Relaxed structures from a DFT study of the reaction O-TaCl4* + AlEt3 → O-TaEtCl3* + AlEt2Cl (ligand swap with a co-reactant; following O-H* + TaCl5 → O-TaCl4* + HCl; the grafted Ta is bonded to one O and one OH of the surface) on α-cristobalite SiO2(101) with 4.9 single silanols per nm²

They can include metastable forms and reference structures, such as a clean host or a free molecule. Learned potentials proposed many of the starting structures, and made any amorphous part.

A slab (C2Cl3H20O64Si32Ta), relaxed in r2SCAN+rVV10 with the first 40 atoms held:
122
Lattice="12.8567 0 0 -2.0524 12.6918 0 0 0 27.5" pbc="T T F"
H 7.08 2.814 6
H 3.353 5.987 6
H -0.375 9.16 6
H 8.755 12.333 6
H 1.73 0.184 6.474
H 10.859 3.357 6.474
H 7.132 6.53 6.474
H 3.405 9.703 6.474
O 5.86 1.102 7.332
O 2.133 4.275 7.332
O 11.262 7.448 7.332
O 7.535 10.621 7.332
Si 6.589 2.542 7.355
Si 2.862 5.715 7.355
Si -0.866 8.888 7.355
Si 8.264 12.061 7.355
Si 2.254 0.294 7.843
O 9.266 0.518 7.774
Si 11.383 3.467 7.843
O 5.539 3.691 7.774
Si 7.656 6.64 7.843
O 1.812 6.864 7.774
Si 3.929 9.813 7.843
O 10.942 10.037 7.774
O 0 2.816 7.898
O 9.129 5.989 7.898
O 5.402 9.162 7.898
O 1.675 12.335 7.898
Si 5.232 0.017 8.345
O 2.383 1.84 8.29
Si 1.505 3.19 8.345
O 11.512 5.013 8.29
Si 10.634 6.363 8.345
O 7.785 8.186 8.29
Si 6.907 9.536 8.345
O 4.058 11.358 8.29
O 7.806 2.577 8.414
O 4.078 5.75 8.414
O 0.351 8.923 8.414
O 9.48 12.096 8.414
Si 1.651 8.062 8.846
Si 9.107 1.719 8.855
O 10.407 2.675 8.863
Si 5.376 4.891 8.852
O 6.678 5.847 8.864
O 2.949 9.024 8.865
Si 10.785 11.239 8.854
O -0.774 12.199 8.861
O 5.23 0.665 9.827
O 1.514 3.867 9.802
O 10.617 7.008 9.826
O 6.933 10.179 9.823
O 5.173 4.301 10.342
O 1.463 7.443 10.324
O 8.933 1.139 10.356
O 10.65 10.665 10.36
O 0.049 2.239 11.236
Si 0.826 3.66 11.238
Si 4.567 0.49 11.282
O 9.171 5.412 11.323
Si 9.964 6.825 11.292
O 5.466 8.56 11.274
Si 6.267 9.965 11.272
O 1.693 11.785 11.308
O 3.586 1.719 11.626
O -0.191 4.868 11.561
O 8.975 8.06 11.625
O 5.249 11.192 11.563
Si 1.94 7.691 11.85
Si 9.412 1.386 11.887
Si 5.666 4.546 11.867
Si -1.761 10.93 11.897
O 7.12 3.9 12.106
O 3.409 7.082 12.121
O 2.067 9.283 12.109
O 10.881 0.785 12.165
O 9.508 2.955 12.227
O 5.809 6.12 12.179
O -0.301 10.317 12.243
O -1.633 12.508 12.209
O 1.999 3.712 12.345
O 5.745 0.462 12.394
Si 12.43 1.181 12.375
Si 8.651 4.316 12.405
O 11.15 6.857 12.39
Si 4.957 7.474 12.365
O 7.417 10.01 12.403
Si 1.266 10.646 12.367
Si -0.402 5.971 12.735
Si 5.027 12.312 12.703
O 8.358 0.592 12.84
Si 3.308 2.862 12.751
O 0.881 6.957 12.82
Si 8.764 9.182 12.786
O 10.02 10.198 12.844
O 4.6 3.828 12.852
O -0.17 1.842 13.841
O 5.269 8.093 13.834
O 8.773 4.901 13.907
O 1.71 11.188 13.858
H 0.752 1.849 14.141
O -0.731 5.238 14.146
O 4.694 11.541 14.131
O 2.862 2.208 14.166
H 9.65 5.126 14.238
H -0.377 4.356 14.298
O 8.618 8.538 14.258
H 7.801 8.065 14.447
H 4.549 8.14 14.477
H 5.436 11.164 14.619
H 3.508 1.707 14.69
Cl 2.501 8.698 15.279
H -0.705 11.445 15.336
Ta 2.595 11.049 15.513
Cl 4.909 0.67 15.871
H 1.979 0.238 16.056
C -0.319 11.886 16.257
C 0.898 11.115 16.777
H 0.627 10.075 16.989
Cl 4.353 10.661 17.018
H -1.124 11.871 16.994
H 1.258 11.543 17.72

A slab (C2Cl3H20O64Si32Ta), relaxed in r2SCAN+rVV10 with the first 40 atoms held:
122
Lattice="12.8567 0 0 -2.0524 12.6918 0 0 0 27.5" pbc="T T F"
H 7.08 2.814 6
H 3.353 5.987 6
H -0.375 9.16 6
H 8.755 12.333 6
H 1.73 0.184 6.474
H 10.859 3.357 6.474
H 7.132 6.53 6.474
H 3.405 9.703 6.474
O 5.86 1.102 7.332
O 2.133 4.275 7.332
O 11.262 7.448 7.332
O 7.535 10.621 7.332
Si 6.589 2.542 7.355
Si 2.862 5.715 7.355
Si -0.866 8.888 7.355
Si 8.264 12.061 7.355
Si 2.254 0.295 7.843
O 9.267 0.518 7.773
Si 11.383 3.467 7.843
O 5.539 3.691 7.773
Si 7.656 6.64 7.843
O 1.812 6.864 7.773
Si 3.929 9.813 7.843
O 10.941 10.037 7.773
O 0 2.816 7.898
O 9.129 5.989 7.898
O 5.402 9.162 7.898
O 1.675 12.335 7.898
Si 5.232 0.017 8.345
O 2.383 1.84 8.29
Si 1.505 3.19 8.345
O 11.512 5.013 8.29
Si 10.634 6.363 8.345
O 7.785 8.186 8.29
Si 6.907 9.536 8.345
O 4.058 11.358 8.29
O 7.806 2.577 8.414
O 4.078 5.75 8.414
O 0.351 8.923 8.414
O 9.481 12.096 8.414
Si 5.378 4.894 8.85
Si 1.651 8.063 8.847
Si 10.773 11.237 8.845
Si 9.107 1.72 8.852
O 10.409 2.675 8.863
O 6.681 5.848 8.863
O 2.949 9.026 8.865
O -0.771 12.183 8.868
O 5.25 0.616 9.849
O 1.516 3.821 9.831
O 10.689 7.011 9.817
O 6.939 10.181 9.821
O 1.474 7.463 10.335
O 10.518 10.656 10.329
O 8.922 1.154 10.351
O 5.187 4.33 10.351
O 9.274 5.339 11.247
Si 4.656 0.428 11.335
O 0.197 2.121 11.318
Si 0.92 3.569 11.31
Si 10.063 6.751 11.276
O 5.511 8.532 11.27
Si 6.316 9.937 11.283
O 1.786 11.718 11.395
O 9.031 7.942 11.619
O 5.313 11.148 11.64
O 3.668 1.649 11.681
O -0.117 4.749 11.685
Si 11.082 10.812 11.832
Si 9.472 1.352 11.864
Si 5.752 4.532 11.855
Si 2.005 7.646 11.851
O -0.302 10.135 11.891
O 10.936 0.698 12.026
O 7.215 3.877 12.008
O 3.483 7.036 12.05
O 5.897 6.096 12.243
O 2.125 9.226 12.215
O 9.603 2.911 12.263
Si 8.746 4.273 12.349
Si 1.197 10.531 12.294
O -1.598 12.358 12.257
O 5.841 0.429 12.435
Si 12.47 1.048 12.39
O 2.124 3.627 12.386
O 11.232 6.761 12.386
Si 5.016 7.442 12.365
O 7.502 9.937 12.379
O 8.437 0.594 12.846
Si 3.447 2.807 12.799
Si -0.306 5.913 12.807
O 0.975 6.902 12.837
Si 8.802 9.061 12.768
O 10.102 10.024 12.848
Si 5.129 12.274 12.785
O 4.735 3.781 12.861
O 8.973 4.863 13.846
O 12.548 1.642 13.891
O 5.286 8.015 13.863
O 1.179 11.011 13.871
H 8.758 5.784 14.03
O 8.551 8.325 14.196
H 4.823 8.809 14.158
O 4.955 11.462 14.174
H 0.552 1.722 14.317
O 3.125 2.167 14.252
O -0.456 5.324 14.301
H 11.623 4.788 14.486
H 7.629 8.317 14.48
H 3.829 1.923 14.859
H 4.697 11.91 14.985
H -1.518 9.491 15.095
Ta 1.335 11.075 15.693
Cl 3.044 9.494 15.927
Cl -0.38 12.556 16.142
C -1.397 9.524 16.18
H 0.547 8.616 16.374
H 10.901 10.385 16.544
H 10.996 8.619 16.577
C 0.077 9.58 16.585
Cl 2.829 12.647 16.63
H 0.191 9.74 17.67
